Relaxed structures from a DFT study of O3 adsorbed on Ir(211) precovered with 1.6 (Cp) per nm²

They can include metastable forms and reference structures, such as a clean host or a free molecule. Learned potentials proposed many of the starting structures, and made any amorphous part.

A slab (C15H15Ir120O3), relaxed in rev-vdW-DF2 with the first 60 atoms held:
153
Lattice="13.643 0 0 -2.7286 13.3674 0 0 0 25" pbc="T T F"
Ir 6.822 0 6
Ir -0.273 1.337 6
Ir 6.276 2.674 6
Ir -0.819 4.01 6
Ir 5.73 5.347 6
Ir -1.364 6.684 6
Ir 5.184 8.02 6
Ir -1.91 9.357 6
Ir 4.639 10.694 6
Ir -2.456 12.031 6
Ir 2.183 0.446 6.788
Ir 8.732 1.782 6.788
Ir 1.637 3.119 6.788
Ir 8.186 4.456 6.788
Ir 1.091 5.792 6.788
Ir 7.64 7.129 6.788
Ir 0.546 8.466 6.788
Ir 7.094 9.803 6.788
Ir 0 11.139 6.788
Ir 6.549 12.476 6.788
Ir 11.187 0.891 7.575
Ir 4.093 2.228 7.575
Ir 10.642 3.565 7.575
Ir 3.547 4.901 7.575
Ir 10.096 6.238 7.575
Ir 3.002 7.575 7.575
Ir 9.55 8.912 7.575
Ir 2.456 10.248 7.575
Ir 9.004 11.585 7.575
Ir 1.91 12.922 7.575
Ir 0 0 8.363
Ir 6.549 1.337 8.363
Ir -0.546 2.674 8.363
Ir 6.003 4.01 8.363
Ir -1.091 5.347 8.363
Ir 5.457 6.684 8.363
Ir -1.637 8.02 8.363
Ir 4.912 9.357 8.363
Ir -2.183 10.694 8.363
Ir 4.366 12.031 8.363
Ir 9.004 0.446 9.151
Ir 1.91 1.782 9.151
Ir 8.459 3.119 9.151
Ir 1.364 4.456 9.151
Ir 7.913 5.792 9.151
Ir 0.819 7.129 9.151
Ir 7.367 8.466 9.151
Ir 0.273 9.803 9.151
Ir 6.822 11.139 9.151
Ir -0.273 12.476 9.151
Ir 4.366 0.891 9.938
Ir 10.914 2.228 9.938
Ir 3.82 3.565 9.938
Ir 10.369 4.901 9.938
Ir 3.274 6.238 9.938
Ir 9.823 7.575 9.938
Ir 2.729 8.912 9.938
Ir 9.277 10.248 9.938
Ir 2.183 11.585 9.938
Ir 8.732 12.922 9.938
Ir 13.346 1.332 10.719
Ir 6.248 2.667 10.71
Ir 12.798 4.005 10.722
Ir 5.696 5.34 10.713
Ir 12.248 6.688 10.726
Ir 5.153 8.027 10.72
Ir 11.712 9.354 10.725
Ir 4.618 10.691 10.722
Ir 11.161 12.023 10.731
Ir 4.072 13.358 10.719
Ir 2.16 0.433 11.449
Ir 8.707 1.768 11.46
Ir 1.614 3.119 11.452
Ir 8.16 4.448 11.453
Ir 1.065 5.794 11.463
Ir 7.601 7.127 11.466
Ir 0.519 8.469 11.479
Ir 7.071 9.811 11.474
Ir -0.019 11.123 11.472
Ir 6.534 12.465 11.479
Ir 11.195 0.895 12.32
Ir 4.092 2.24 12.266
Ir 10.647 3.562 12.274
Ir 3.554 4.919 12.304
Ir 10.103 6.209 12.292
Ir 3.011 7.573 12.311
Ir 9.554 8.93 12.28
Ir 2.456 10.249 12.275
Ir 9.002 11.597 12.286
Ir 1.925 12.905 12.275
Ir 0 0.011 13.134
Ir 6.546 1.334 13.133
Ir -0.532 2.678 13.114
Ir 6.004 4.011 13.11
Ir -1.087 5.348 13.103
Ir 5.444 6.682 13.103
Ir -1.64 8.027 13.144
Ir 4.916 9.362 13.125
Ir -2.185 10.7 13.129
Ir 4.37 12.026 13.12
Ir 8.963 0.469 13.765
Ir 1.874 1.78 13.775
Ir 8.399 3.121 13.752
Ir 1.37 4.449 13.787
Ir 7.889 5.789 13.774
Ir 0.8 7.095 13.763
Ir 7.341 8.429 13.759
Ir -0.32 12.51 13.753
Ir 0.196 9.803 13.903
Ir 6.76 11.116 13.904
Ir 4.271 0.873 14.482
Ir 9.719 7.559 14.491
Ir 2.639 8.923 14.532
Ir 10.852 2.259 14.559
Ir 3.783 3.496 14.566
Ir 10.305 4.933 14.632
Ir 3.202 6.23 14.637
Ir 9.201 10.19 14.562
Ir 2.083 11.61 14.553
Ir 8.634 12.915 14.559
C 0.406 9.852 16.089
C 6.947 11.132 16.082
H -0.832 4.984 16.239
O 4.542 3.412 16.333
C 11.85 4.478 16.307
O 3.578 6.356 16.336
C 11.704 3.006 16.38
C 1.507 8.874 16.367
C 8.056 10.167 16.385
C 1.024 11.188 16.384
C 7.545 12.475 16.368
H -0.595 9.641 16.488
H 5.947 10.913 16.477
C 10.291 2.745 16.585
C 9.621 4.074 16.631
C 2.731 9.581 16.641
H 12.528 2.371 16.712
C 10.625 5.1 16.735
H 1.313 7.855 16.704
H 7.851 9.157 16.743
C 9.267 10.895 16.663
C 2.429 11.023 16.657
H 0.429 12.033 16.731
C 8.95 12.334 16.658
H 6.922 13.302 16.705
O 5.472 4.194 16.771
H 8.57 4.208 16.884
H 9.882 1.902 17.141
H 10.505 6.105 17.135
H 3.601 9.14 17.128
H 10.138 10.488 17.177
H 3.056 11.756 17.166
H 9.563 13.069 17.183

A slab (C15H15Ir120O3), relaxed in rev-vdW-DF2 with the first 60 atoms held:
153
Lattice="13.643 0 0 -2.7286 13.3674 0 0 0 25" pbc="T T F"
Ir 6.822 0 6
Ir -0.273 1.337 6
Ir 6.276 2.674 6
Ir -0.819 4.01 6
Ir 5.73 5.347 6
Ir -1.364 6.684 6
Ir 5.184 8.02 6
Ir -1.91 9.357 6
Ir 4.639 10.694 6
Ir -2.456 12.031 6
Ir 2.183 0.446 6.788
Ir 8.732 1.782 6.788
Ir 1.637 3.119 6.788
Ir 8.186 4.456 6.788
Ir 1.091 5.792 6.788
Ir 7.64 7.129 6.788
Ir 0.546 8.466 6.788
Ir 7.094 9.803 6.788
Ir 0 11.139 6.788
Ir 6.549 12.476 6.788
Ir 11.187 0.891 7.575
Ir 4.093 2.228 7.575
Ir 10.642 3.565 7.575
Ir 3.547 4.901 7.575
Ir 10.096 6.238 7.575
Ir 3.002 7.575 7.575
Ir 9.55 8.912 7.575
Ir 2.456 10.248 7.575
Ir 9.004 11.585 7.575
Ir 1.91 12.922 7.575
Ir 0 0 8.363
Ir 6.549 1.337 8.363
Ir -0.546 2.674 8.363
Ir 6.003 4.01 8.363
Ir -1.091 5.347 8.363
Ir 5.457 6.684 8.363
Ir -1.637 8.02 8.363
Ir 4.912 9.357 8.363
Ir -2.183 10.694 8.363
Ir 4.366 12.031 8.363
Ir 9.004 0.446 9.151
Ir 1.91 1.782 9.151
Ir 8.459 3.119 9.151
Ir 1.364 4.456 9.151
Ir 7.913 5.792 9.151
Ir 0.819 7.129 9.151
Ir 7.367 8.466 9.151
Ir 0.273 9.803 9.151
Ir 6.822 11.139 9.151
Ir -0.273 12.476 9.151
Ir 4.366 0.891 9.938
Ir 10.914 2.228 9.938
Ir 3.82 3.565 9.938
Ir 10.369 4.901 9.938
Ir 3.274 6.238 9.938
Ir 9.823 7.575 9.938
Ir 2.729 8.912 9.938
Ir 9.277 10.248 9.938
Ir 2.183 11.585 9.938
Ir 8.732 12.922 9.938
Ir 13.346 1.331 10.719
Ir 6.248 2.667 10.71
Ir 12.798 4.005 10.722
Ir 5.696 5.34 10.713
Ir 12.248 6.688 10.726
Ir 5.153 8.027 10.72
Ir 11.712 9.354 10.725
Ir 4.618 10.691 10.722
Ir 11.161 12.023 10.731
Ir 4.072 13.358 10.719
Ir 2.16 0.433 11.449
Ir 8.708 1.768 11.46
Ir 1.614 3.119 11.452
Ir 8.16 4.448 11.453
Ir 1.065 5.794 11.463
Ir 7.601 7.127 11.467
Ir 0.519 8.469 11.479
Ir 7.071 9.811 11.474
Ir -0.019 11.123 11.472
Ir 6.534 12.465 11.479
Ir 11.195 0.895 12.32
Ir 4.092 2.24 12.266
Ir 10.647 3.562 12.274
Ir 3.554 4.919 12.304
Ir 10.103 6.21 12.292
Ir 3.012 7.573 12.312
Ir 9.554 8.93 12.28
Ir 2.456 10.249 12.275
Ir 9.002 11.597 12.286
Ir 1.926 12.905 12.275
Ir 0 0.011 13.134
Ir 6.546 1.334 13.133
Ir -0.533 2.677 13.113
Ir 6.004 4.011 13.11
Ir -1.085 5.349 13.102
Ir 5.444 6.682 13.104
Ir -1.639 8.027 13.143
Ir 4.917 9.362 13.125
Ir -2.184 10.7 13.129
Ir 4.37 12.026 13.12
Ir 8.963 0.469 13.765
Ir 1.874 1.78 13.775
Ir 8.399 3.122 13.752
Ir 1.371 4.449 13.787
Ir 7.891 5.787 13.774
Ir 0.801 7.096 13.763
Ir 7.342 8.429 13.76
Ir -0.32 12.51 13.753
Ir 0.196 9.803 13.904
Ir 6.76 11.116 13.904
Ir 4.271 0.873 14.482
Ir 9.72 7.559 14.491
Ir 2.639 8.923 14.532
Ir 10.848 2.257 14.56
Ir 3.783 3.496 14.566
Ir 10.309 4.934 14.631
Ir 3.202 6.23 14.637
Ir 9.202 10.189 14.562
Ir 2.083 11.61 14.553
Ir 8.635 12.915 14.559
C 0.406 9.852 16.089
C 6.949 11.133 16.083
H -0.795 4.94 16.221
O 4.541 3.413 16.333
C 11.878 4.453 16.302
O 3.579 6.356 16.335
C 11.704 2.986 16.382
C 1.508 8.874 16.367
C 8.056 10.166 16.385
C 1.025 11.188 16.384
C 7.55 12.476 16.369
H -0.594 9.641 16.488
H 5.949 10.917 16.479
C 10.286 2.754 16.586
C 9.642 4.096 16.633
C 2.732 9.581 16.641
H 12.516 2.337 16.718
C 10.667 5.102 16.729
H 1.314 7.855 16.704
H 7.85 9.157 16.743
C 9.269 10.892 16.662
C 2.43 11.023 16.657
H 0.43 12.033 16.731
C 8.955 12.332 16.658
H 6.929 13.304 16.709
O 5.47 4.196 16.771
H 8.596 4.25 16.898
H 9.858 1.917 17.139
H 10.572 6.111 17.125
H 3.602 9.14 17.128
H 10.139 10.483 17.177
H 3.057 11.756 17.166
H 9.569 13.065 17.182

A slab (C15H15Ir120O3), relaxed in rev-vdW-DF2 with the first 60 atoms held:
153
Lattice="13.643 0 0 -2.7286 13.3674 0 0 0 25" pbc="T T F"
Ir 6.822 0 6
Ir -0.273 1.337 6
Ir 6.276 2.674 6
Ir -0.819 4.01 6
Ir 5.73 5.347 6
Ir -1.364 6.684 6
Ir 5.184 8.02 6
Ir -1.91 9.357 6
Ir 4.639 10.694 6
Ir -2.456 12.031 6
Ir 2.183 0.446 6.788
Ir 8.732 1.782 6.788
Ir 1.637 3.119 6.788
Ir 8.186 4.456 6.788
Ir 1.091 5.792 6.788
Ir 7.64 7.129 6.788
Ir 0.546 8.466 6.788
Ir 7.094 9.803 6.788
Ir 0 11.139 6.788
Ir 6.549 12.476 6.788
Ir 11.187 0.891 7.575
Ir 4.093 2.228 7.575
Ir 10.642 3.565 7.575
Ir 3.547 4.901 7.575
Ir 10.096 6.238 7.575
Ir 3.002 7.575 7.575
Ir 9.55 8.912 7.575
Ir 2.456 10.248 7.575
Ir 9.004 11.585 7.575
Ir 1.91 12.922 7.575
Ir 0 0 8.363
Ir 6.549 1.337 8.363
Ir -0.546 2.674 8.363
Ir 6.003 4.01 8.363
Ir -1.091 5.347 8.363
Ir 5.457 6.684 8.363
Ir -1.637 8.02 8.363
Ir 4.912 9.357 8.363
Ir -2.183 10.694 8.363
Ir 4.366 12.031 8.363
Ir 9.004 0.446 9.151
Ir 1.91 1.782 9.151
Ir 8.459 3.119 9.151
Ir 1.364 4.456 9.151
Ir 7.913 5.792 9.151
Ir 0.819 7.129 9.151
Ir 7.367 8.466 9.151
Ir 0.273 9.803 9.151
Ir 6.822 11.139 9.151
Ir -0.273 12.476 9.151
Ir 4.366 0.891 9.938
Ir 10.914 2.228 9.938
Ir 3.82 3.565 9.938
Ir 10.369 4.901 9.938
Ir 3.274 6.238 9.938
Ir 9.823 7.575 9.938
Ir 2.729 8.912 9.938
Ir 9.277 10.248 9.938
Ir 2.183 11.585 9.938
Ir 8.732 12.922 9.938
Ir 13.351 1.331 10.731
Ir 6.247 2.664 10.715
Ir 12.804 4.007 10.741
Ir 5.71 5.35 10.718
Ir 12.256 6.675 10.729
Ir 5.161 8.019 10.718
Ir 11.705 9.357 10.724
Ir 4.617 10.686 10.72
Ir 11.169 12.024 10.717
Ir 4.066 13.364 10.719
Ir 8.711 1.775 11.447
Ir 0.518 8.461 11.443
Ir 2.155 0.438 11.468
Ir 1.606 3.117 11.471
Ir 8.144 4.456 11.466
Ir 1.059 5.774 11.468
Ir 7.609 7.134 11.488
Ir 7.069 9.786 11.478
Ir -0.028 11.148 11.465
Ir 6.527 12.467 11.453
Ir 10.653 3.575 12.247
Ir 11.21 0.891 12.264
Ir 4.097 2.236 12.302
Ir 3.545 4.894 12.326
Ir 10.107 6.259 12.294
Ir 3.002 7.556 12.262
Ir 9.551 8.913 12.285
Ir 2.457 10.269 12.269
Ir 9.021 11.564 12.281
Ir 1.903 12.917 12.263
Ir 6.554 1.328 13.122
Ir 5.979 4 13.107
Ir 5.44 6.687 13.112
Ir -1.634 8.024 13.121
Ir 4.911 9.36 13.134
Ir -2.183 10.69 13.135
Ir 4.356 12.034 13.117
Ir 10.914 13.352 13.129
Ir 13.099 2.65 13.331
Ir -1.092 5.376 13.328
Ir 0.242 9.775 13.749
Ir 8.954 0.434 13.784
Ir 1.924 1.775 13.752
Ir 8.398 3.092 13.775
Ir 1.356 4.452 13.81
Ir 7.867 5.757 13.768
Ir 0.815 7.178 13.763
Ir 6.772 11.169 13.758
Ir 7.301 8.454 13.902
Ir -0.338 12.446 13.91
Ir 4.311 0.842 14.524
Ir 10.757 2.199 14.517
Ir 10.217 4.817 14.51
Ir 2.656 8.917 14.48
Ir 2.11 11.528 14.55
Ir 8.612 12.92 14.495
Ir 3.807 3.538 14.631
Ir 3.236 6.324 14.606
Ir 9.73 7.538 14.552
Ir 9.173 10.271 14.559
C -0.356 2.903 15.547
C -0.838 5.218 15.542
C 0.312 4.251 15.615
H 0.198 2.033 15.92
H -0.67 6.235 15.917
C 11.891 3.051 16.07
C 11.584 4.523 16.067
C 7.489 8.491 16.088
C -0.111 12.499 16.097
C 3.251 0.463 16.368
O 4.087 3.585 16.352
H 1.034 4.418 16.439
C 8.586 7.509 16.377
C 8.108 9.825 16.384
C 0.983 11.513 16.39
O 3.282 6.491 16.52
H 6.486 8.282 16.48
H -1.112 12.302 16.502
C 4.655 0.292 16.635
H 2.68 1.329 16.706
H 8.367 6.5 16.728
C 9.811 8.216 16.651
C 9.512 9.659 16.659
H 0.768 10.503 16.741
H 7.512 10.667 16.738
C 2.212 12.215 16.653
H 11.626 2.48 16.973
H 11.115 4.943 16.972
H 5.291 1.038 17.111
H 10.677 7.797 17.166
H 10.139 10.386 17.175
H 3.084 11.79 17.151
O 2.77 5.675 17.386

A slab (C15H15Ir120O3), relaxed in rev-vdW-DF2 with the first 60 atoms held:
153
Lattice="13.643 0 0 -2.7286 13.3674 0 0 0 25" pbc="T T F"
Ir 6.822 0 6
Ir -0.273 1.337 6
Ir 6.276 2.674 6
Ir -0.819 4.01 6
Ir 5.73 5.347 6
Ir -1.364 6.684 6
Ir 5.184 8.02 6
Ir -1.91 9.357 6
Ir 4.639 10.694 6
Ir -2.456 12.031 6
Ir 2.183 0.446 6.788
Ir 8.732 1.782 6.788
Ir 1.637 3.119 6.788
Ir 8.186 4.456 6.788
Ir 1.091 5.792 6.788
Ir 7.64 7.129 6.788
Ir 0.546 8.466 6.788
Ir 7.094 9.803 6.788
Ir 0 11.139 6.788
Ir 6.549 12.476 6.788
Ir 11.187 0.891 7.575
Ir 4.093 2.228 7.575
Ir 10.642 3.565 7.575
Ir 3.547 4.901 7.575
Ir 10.096 6.238 7.575
Ir 3.002 7.575 7.575
Ir 9.55 8.912 7.575
Ir 2.456 10.248 7.575
Ir 9.004 11.585 7.575
Ir 1.91 12.922 7.575
Ir 0 0 8.363
Ir 6.549 1.337 8.363
Ir -0.546 2.674 8.363
Ir 6.003 4.01 8.363
Ir -1.091 5.347 8.363
Ir 5.457 6.684 8.363
Ir -1.637 8.02 8.363
Ir 4.912 9.357 8.363
Ir -2.183 10.694 8.363
Ir 4.366 12.031 8.363
Ir 9.004 0.446 9.151
Ir 1.91 1.782 9.151
Ir 8.459 3.119 9.151
Ir 1.364 4.456 9.151
Ir 7.913 5.792 9.151
Ir 0.819 7.129 9.151
Ir 7.367 8.466 9.151
Ir 0.273 9.803 9.151
Ir 6.822 11.139 9.151
Ir -0.273 12.476 9.151
Ir 4.366 0.891 9.938
Ir 10.914 2.228 9.938
Ir 3.82 3.565 9.938
Ir 10.369 4.901 9.938
Ir 3.274 6.238 9.938
Ir 9.823 7.575 9.938
Ir 2.729 8.912 9.938
Ir 9.277 10.248 9.938
Ir 2.183 11.585 9.938
Ir 8.732 12.922 9.938
Ir 13.345 1.331 10.72
Ir 6.243 2.664 10.71
Ir 12.793 4.008 10.725
Ir 5.694 5.341 10.716
Ir 12.25 6.67 10.72
Ir 5.157 8.016 10.713
Ir 11.704 9.352 10.718
Ir 4.613 10.686 10.711
Ir 11.16 12.025 10.716
Ir 4.067 13.364 10.713
Ir -0.025 11.137 11.449
Ir 2.164 0.445 11.456
Ir 8.71 1.775 11.453
Ir 1.61 3.114 11.464
Ir 8.148 4.447 11.469
Ir 1.065 5.782 11.46
Ir 7.611 7.124 11.457
Ir 0.515 8.461 11.457
Ir 7.069 9.8 11.46
Ir 6.529 12.47 11.464
Ir 11.2 0.885 12.277
Ir 4.098 2.237 12.317
Ir 10.65 3.535 12.3
Ir 3.56 4.886 12.316
Ir 10.091 6.261 12.298
Ir 3.009 7.565 12.271
Ir 9.551 8.916 12.276
Ir 2.453 10.279 12.286
Ir 9.006 11.583 12.325
Ir 1.911 12.921 12.272
Ir 0.015 -0.001 13.113
Ir 6.56 1.345 13.104
Ir -0.534 2.673 13.103
Ir 5.996 4.006 13.1
Ir 5.46 6.683 13.112
Ir -1.633 8.009 13.097
Ir 4.914 9.364 13.137
Ir -2.18 10.684 13.115
Ir 4.379 12.029 13.093
Ir -1.08 5.342 13.153
Ir -0.329 12.448 13.748
Ir 8.96 0.446 13.754
Ir 1.896 1.779 13.78
Ir 8.438 3.116 13.778
Ir 1.363 4.461 13.795
Ir 7.894 5.782 13.777
Ir 0.787 7.121 13.779
Ir 7.312 8.45 13.755
Ir 0.253 9.794 13.769
Ir 6.797 11.133 13.787
Ir 4.323 0.817 14.538
Ir 10.262 4.876 14.494
Ir 2.625 8.889 14.483
Ir 10.854 2.25 14.642
Ir 3.741 3.52 14.643
Ir 3.21 6.287 14.57
Ir 9.77 7.528 14.634
Ir 9.22 10.209 14.561
Ir 2.138 11.534 14.635
Ir 8.675 12.934 14.562
H -0.259 2.274 16.23
H 4.502 12.567 16.189
C 12.421 1.77 16.306
O 4.195 3.556 16.327
O 3.885 6.639 16.336
H -1.576 8.489 16.262
C 10.983 8.573 16.326
C 3.421 12.632 16.295
C 12.268 0.299 16.379
C 5.401 0.537 16.366
C 10.262 9.865 16.398
C 10.854 0.042 16.592
C 4.011 0.182 16.582
C 10.195 1.376 16.643
C 8.775 8.054 16.623
C 8.858 9.54 16.58
C 1.235 12.063 16.649
H 5.862 1.479 16.668
C 11.203 2.399 16.74
C 10.103 7.513 16.74
C 2.579 11.551 16.726
H 10.362 13.032 16.712
O 5.058 6.305 16.762
H 10.758 10.77 16.753
H 9.151 1.522 16.916
H 7.861 7.511 16.868
H 0.35 11.502 16.944
H 3.281 0.813 17.091
H 11.094 3.401 17.148
H 10.391 6.546 17.146
H 8.128 10.158 17.104
H 2.902 10.59 17.12
H 7.717 12.556 17.136

A slab (C15H15Ir120O3), relaxed in rev-vdW-DF2 with the first 60 atoms held:
153
Lattice="13.643 0 0 -2.7286 13.3674 0 0 0 27.5" pbc="T T F"
Ir 6.822 0 6
Ir -0.273 1.337 6
Ir 6.276 2.674 6
Ir -0.819 4.01 6
Ir 5.73 5.347 6
Ir -1.364 6.684 6
Ir 5.184 8.02 6
Ir -1.91 9.357 6
Ir 4.639 10.694 6
Ir -2.456 12.031 6
Ir 2.183 0.446 6.788
Ir 8.732 1.782 6.788
Ir 1.637 3.119 6.788
Ir 8.186 4.456 6.788
Ir 1.091 5.792 6.788
Ir 7.64 7.129 6.788
Ir 0.546 8.466 6.788
Ir 7.094 9.803 6.788
Ir 0 11.139 6.788
Ir 6.549 12.476 6.788
Ir 11.187 0.891 7.575
Ir 4.093 2.228 7.575
Ir 10.642 3.565 7.575
Ir 3.547 4.901 7.575
Ir 10.096 6.238 7.575
Ir 3.002 7.575 7.575
Ir 9.55 8.912 7.575
Ir 2.456 10.248 7.575
Ir 9.004 11.585 7.575
Ir 1.91 12.922 7.575
Ir 0 0 8.363
Ir 6.549 1.337 8.363
Ir -0.546 2.674 8.363
Ir 6.003 4.01 8.363
Ir -1.091 5.347 8.363
Ir 5.457 6.684 8.363
Ir -1.637 8.02 8.363
Ir 4.912 9.357 8.363
Ir -2.183 10.694 8.363
Ir 4.366 12.031 8.363
Ir 9.004 0.446 9.151
Ir 1.91 1.782 9.151
Ir 8.459 3.119 9.151
Ir 1.364 4.456 9.151
Ir 7.913 5.792 9.151
Ir 0.819 7.129 9.151
Ir 7.367 8.466 9.151
Ir 0.273 9.803 9.151
Ir 6.822 11.139 9.151
Ir -0.273 12.476 9.151
Ir 4.366 0.891 9.938
Ir 10.914 2.228 9.938
Ir 3.82 3.565 9.938
Ir 10.369 4.901 9.938
Ir 3.274 6.238 9.938
Ir 9.823 7.575 9.938
Ir 2.729 8.912 9.938
Ir 9.277 10.248 9.938
Ir 2.183 11.585 9.938
Ir 8.732 12.922 9.938
Ir 6.794 0.003 10.723
Ir 13.348 1.336 10.726
Ir 6.253 2.673 10.725
Ir 12.804 4.007 10.728
Ir 5.703 5.336 10.733
Ir 12.256 6.674 10.724
Ir 5.156 8.015 10.719
Ir 11.707 9.354 10.715
Ir 4.608 10.683 10.717
Ir 11.163 12.028 10.717
Ir 7.056 9.794 11.45
Ir 2.16 0.45 11.459
Ir 8.705 1.791 11.479
Ir 1.62 3.123 11.477
Ir 8.165 4.439 11.478
Ir 1.074 5.776 11.474
Ir 7.612 7.112 11.451
Ir 0.516 8.454 11.456
Ir -0.027 11.137 11.451
Ir 6.513 12.479 11.459
Ir 9.552 8.9 12.249
Ir 9.004 11.595 12.249
Ir 11.194 0.914 12.281
Ir 4.103 2.23 12.326
Ir 10.645 3.564 12.288
Ir 3.548 4.894 12.29
Ir 10.109 6.22 12.285
Ir 3.009 7.565 12.286
Ir 2.447 10.272 12.297
Ir 1.913 12.926 12.279
Ir 6.552 1.345 13.112
Ir -0.544 2.677 13.128
Ir 6.008 4.016 13.139
Ir -1.088 5.344 13.129
Ir 5.455 6.686 13.13
Ir 11.989 8.015 13.13
Ir 4.907 9.353 13.143
Ir 11.449 10.684 13.143
Ir 4.368 12.022 13.098
Ir 10.907 13.365 13.146
Ir 8.992 0.404 13.762
Ir 1.879 1.747 13.766
Ir 7.878 5.828 13.763
Ir 0.77 7.155 13.759
Ir 7.335 8.471 13.776
Ir 0.239 9.794 13.77
Ir 6.799 11.125 13.776
Ir -0.331 12.45 13.75
Ir 8.408 3.108 13.913
Ir 1.299 4.449 13.904
Ir 9.715 7.604 14.496
Ir 2.624 8.886 14.503
Ir 9.178 10.228 14.491
Ir 8.647 12.855 14.494
Ir 4.313 0.839 14.564
Ir 10.843 2.169 14.563
Ir 3.728 3.534 14.567
Ir 10.279 4.927 14.561
Ir 3.176 6.258 14.556
Ir 2.135 11.532 14.63
C 8.614 3.157 16.098
C 1.473 4.512 16.082
H 4.471 12.503 16.226
C 3.388 12.58 16.308
C 5.386 0.499 16.387
C 9.71 2.173 16.394
C 2.557 3.521 16.378
C 9.234 4.492 16.391
C 2.103 5.839 16.384
H 7.614 2.959 16.502
H 0.466 4.314 16.471
C 3.99 0.161 16.589
C 1.195 12.042 16.634
H 5.873 1.411 16.736
H 2.316 2.516 16.723
C 10.937 2.882 16.656
C 3.784 4.216 16.67
C 10.64 4.326 16.656
C 3.501 5.661 16.671
H 1.522 6.691 16.737
C 2.529 11.511 16.734
H 9.497 1.169 16.762
H 8.639 5.333 16.751
H 0.295 11.491 16.902
H 3.274 0.766 17.146
H 2.824 10.541 17.143
H 11.803 2.46 17.166
H 4.637 3.789 17.199
H 11.269 5.056 17.165
H 4.113 6.399 17.189
O 3.191 8.604 18.037
O 2.5 8.403 19.152
O 2.717 7.287 19.772

A slab (C15H15Ir120O3), relaxed in rev-vdW-DF2 with the first 60 atoms held:
153
Lattice="13.643 0 0 -2.7286 13.3674 0 0 0 27.5" pbc="T T F"
Ir 6.822 0 6
Ir -0.273 1.337 6
Ir 6.276 2.674 6
Ir -0.819 4.01 6
Ir 5.73 5.347 6
Ir -1.364 6.684 6
Ir 5.184 8.02 6
Ir -1.91 9.357 6
Ir 4.639 10.694 6
Ir -2.456 12.031 6
Ir 2.183 0.446 6.788
Ir 8.732 1.782 6.788
Ir 1.637 3.119 6.788
Ir 8.186 4.456 6.788
Ir 1.091 5.792 6.788
Ir 7.64 7.129 6.788
Ir 0.546 8.466 6.788
Ir 7.094 9.803 6.788
Ir 0 11.139 6.788
Ir 6.549 12.476 6.788
Ir 11.187 0.891 7.575
Ir 4.093 2.228 7.575
Ir 10.642 3.565 7.575
Ir 3.547 4.901 7.575
Ir 10.096 6.238 7.575
Ir 3.002 7.575 7.575
Ir 9.55 8.912 7.575
Ir 2.456 10.248 7.575
Ir 9.004 11.585 7.575
Ir 1.91 12.922 7.575
Ir 0 0 8.363
Ir 6.549 1.337 8.363
Ir -0.546 2.674 8.363
Ir 6.003 4.01 8.363
Ir -1.091 5.347 8.363
Ir 5.457 6.684 8.363
Ir -1.637 8.02 8.363
Ir 4.912 9.357 8.363
Ir -2.183 10.694 8.363
Ir 4.366 12.031 8.363
Ir 9.004 0.446 9.151
Ir 1.91 1.782 9.151
Ir 8.459 3.119 9.151
Ir 1.364 4.456 9.151
Ir 7.913 5.792 9.151
Ir 0.819 7.129 9.151
Ir 7.367 8.466 9.151
Ir 0.273 9.803 9.151
Ir 6.822 11.139 9.151
Ir -0.273 12.476 9.151
Ir 4.366 0.891 9.938
Ir 10.914 2.228 9.938
Ir 3.82 3.565 9.938
Ir 10.369 4.901 9.938
Ir 3.274 6.238 9.938
Ir 9.823 7.575 9.938
Ir 2.729 8.912 9.938
Ir 9.277 10.248 9.938
Ir 2.183 11.585 9.938
Ir 8.732 12.922 9.938
Ir 6.799 0.002 10.722
Ir 13.341 1.342 10.728
Ir 6.256 2.67 10.725
Ir 12.801 4.006 10.731
Ir 5.705 5.336 10.732
Ir 12.255 6.673 10.726
Ir 5.159 8.017 10.718
Ir 11.706 9.348 10.713
Ir 4.614 10.691 10.718
Ir 11.157 12.026 10.719
Ir 2.148 0.45 11.458
Ir 8.709 1.786 11.483
Ir 1.613 3.126 11.478
Ir 8.169 4.44 11.474
Ir 1.07 5.774 11.478
Ir 7.618 7.118 11.453
Ir 0.513 8.449 11.456
Ir 7.063 9.8 11.45
Ir -0.033 11.133 11.45
Ir 6.523 12.479 11.457
Ir 11.196 0.892 12.328
Ir 4.098 2.253 12.286
Ir 10.645 3.559 12.291
Ir 3.55 4.902 12.29
Ir 10.109 6.226 12.281
Ir 3.014 7.553 12.282
Ir 9.545 8.927 12.276
Ir 2.46 10.239 12.25
Ir 9.002 11.591 12.292
Ir 1.913 12.932 12.251
Ir 0 0.001 13.105
Ir 6.544 1.341 13.144
Ir -0.54 2.677 13.138
Ir 6.007 4.015 13.134
Ir -1.086 5.343 13.13
Ir 5.457 6.69 13.13
Ir 11.996 8.023 13.141
Ir 4.901 9.346 13.142
Ir -2.181 10.69 13.1
Ir 4.351 12.03 13.142
Ir 8.983 0.406 13.767
Ir 1.895 1.739 13.767
Ir 7.872 5.82 13.758
Ir 0.779 7.164 13.765
Ir 7.342 8.467 13.773
Ir 0.243 9.807 13.777
Ir 6.758 11.12 13.753
Ir -0.29 12.461 13.777
Ir 8.397 3.118 13.904
Ir 1.309 4.442 13.912
Ir 4.279 0.825 14.499
Ir 9.721 7.565 14.491
Ir 2.62 8.938 14.495
Ir 2.085 11.564 14.493
Ir 10.829 2.209 14.566
Ir 3.744 3.506 14.567
Ir 10.269 4.933 14.559
Ir 3.178 6.261 14.561
Ir 9.213 10.203 14.584
Ir 8.659 12.887 14.601
C 8.581 3.179 16.089
C 1.5 4.482 16.098
H -2.092 12.138 16.343
C 9.688 2.214 16.39
C 2.593 3.499 16.396
C 9.182 4.521 16.383
C 2.119 5.817 16.39
H 7.578 2.959 16.476
H 0.5 4.27 16.497
C 10.496 11.889 16.452
C 9.974 10.555 16.576
C 8.528 10.663 16.604
C 8.195 12.116 16.613
C 9.443 12.852 16.614
C 10.901 2.937 16.672
C 3.818 4.207 16.663
C 10.585 4.373 16.67
H 8.574 5.362 16.715
C 3.523 5.65 16.66
H 1.523 6.657 16.749
H 9.474 1.21 16.756
H 2.369 2.498 16.766
H 10.575 9.702 16.891
H 12.346 0.493 16.987
H 7.857 9.91 17.014
H 7.255 12.482 17.024
H 11.774 2.552 17.206
H 4.682 3.787 17.179
H 11.202 5.105 17.191
H 4.154 6.381 17.168
O -0.041 1.952 18.666
O -0.212 2.44 19.877
O 12.691 3.5 19.979
